DFT results

DD-PBE0 on HSE06 geometries run on gallium arsenide, Tiᵢ center, charge +1, spin 3/2, about Td symmetry, nucleus: As with 4 Ga at 2.39 to 2.46 Å, 5.02 Å from the atom with the most spin, mean of 4 alike finished: CQ(⁷⁵As) = 36.0 MHz, Voronoi atomic spin population ρ = -0.002 electrons